Simulation summary

PBE run on Ti3MoN2 in Imm2 finished: volume = 12.6 Å³/atom
PBE run on Ta2Co3Sb4 in P6_3/mmc finished: energy of formation = 0.17 eV/atom
PBEsol run on AlBN2 in Cm finished: lattice constant a = 11.27 Å, lattice constant b = 2.667 Å, lattice constant c = 4.900 Å, density = 3.161 g/cm³, mean distance to the nearest neighbour = 1.587 Å, β of the conventional cell = 110.1 °
CHGNet 0.3.0+D3(BJ) (machine-learned potential) run on BaCaTi2O6 in P4/mmm, under biaxial strain of +1.5% in the (001) plane finished: energy relative to the unstrained cell = 5.357 meV/atom, mean in-plane stress, positive in tension = 4.512 GPa